{"compound": "bare TiN(100) surface", "system": "reaction [C4H10O3P]* + Mo(CO)6 → [C4H10O3P]Mo(CO)5* + CO at a full inhibitor layer of butylphosphonic acid (bound by BuPO3H2 → PC4H10O3* + ½ H2; 5.6 per nm²), less one molecule per cell,, A = 1.78 nm², P = 10 Pa", "method": "transition-state theory on r²SCAN+rVV10", "remark": "not checked against measurements; from a constrained structure, not a true saddle; its electronic state is in doubt; with estimated vibrations", "Arrhenius activation energy of the surface reaction starting from the adsorbed state at 250 °C [eV]": 3.76, "log10(ν / s⁻¹) of the reaction out of the adsorbed state at 250 °C": 10.6, "lg(k/s⁻¹) for the reaction starting from the adsorbed state, 250 °C": -25.6}
{"compound": "amorphous HfO2 with 6.7 OH per nm²", "system": "reaction [C4H7O2]* + Hf(NMe2)4 → NMe2* + [C4H7O2]Hf(NMe2)3* (Hf(NMe2)4 = tetrakis(dimethylamido)hafnium) at a full inhibitor layer of butanoic acid (bound by nPrCOOH + OH* → C4H7O2* + H2O; 5.0 per nm²), 1.19 nm² cell, gas at 10 Pa", "method": "transition-state theory on rev-vdW-DF2//r²SCAN+rVV10", "remark": "not checked against measurements; from a constrained structure, not a true saddle; one patch of a glass that a learned potential made; the final products' energy is unknown; with estimated vibrations", "log₁₀ of the net reaction rate per surface site (s⁻¹) at 150 °C, side reactions ignored": -44.4, "log₁₀ of the net reaction rate per surface site (s⁻¹) at 250 °C, side reactions ignored": -37.4, "log₁₀ of the net reaction rate per surface site (s⁻¹) at 350 °C, side reactions ignored": -32.6}
{"compound": "amorphous SiO2 film surface with an areal OH density of 4.1/nm²", "system": "reaction RuCpEt(CO)2 → Ru(C5H5)Et(CO)* + CO (RuCpEt(CO)2 = dicarbonyl(cyclopentadienyl)(ethyl)ruthenium) at a full inhibitor layer of bis(dimethylamino)dimethylsilane (bound by SiMe2(NMe2)2 + H* → SiC4H12N* + C2H7N; 2.1 per nm²), less one molecule per cell,, A = 1.45 nm², P = 10 Pa", "method": "transition-state theory on r²SCAN+rVV10", "remark": "not checked against measurements; a product has no bond to the surface, and might desorb; from a constrained structure, not a true saddle; one patch of a glass that a learned potential made; the reference layer relaxed to a lower form; the slab has a lower form; with estimated vibrations", "log₁₀ of the net reaction rate per surface site (s⁻¹) at 150 °C, side reactions ignored": -23.9, "log₁₀ of the net reaction rate per surface site (s⁻¹) at 250 °C, side reactions ignored": -19.5, "log₁₀ of the net reaction rate per surface site (s⁻¹) at 350 °C, side reactions ignored": -16.5}
{"compound": "W(110) (clean surface)", "system": "reaction MoO2Cl2 → MoO2Cl* + Cl* at a full inhibitor layer of butanethiol (bound by BuSH → C4H9S* + ½ H2; 6.1 per nm²), surface cell area 1.48 nm²", "method": "optB88-vdW//r²SCAN+rVV10", "remark": "not checked against measurements; the inhibitors move aside, over an unknown barrier", "energy of the adsorbed products relative to the separated reactants [eV]": -0.45}
{"compound": "bare Ru(0001)", "system": "bis(cyclopentadienyl)dimethylhafnium adsorbed on a full inhibitor layer of acetic acid (bound by AcOH → C2H3O2* + ½ H2; 7.6 per nm²), less one molecule per cell,, 1.57 nm² cell, gas at 10 Pa", "method": "transition-state theory on optB88-vdW//r²SCAN+rVV10", "remark": "not checked against measurements; with estimated vibrations", "log10 θ_eq of the intact molecule at 250 °C, neglecting reactions": -8.6}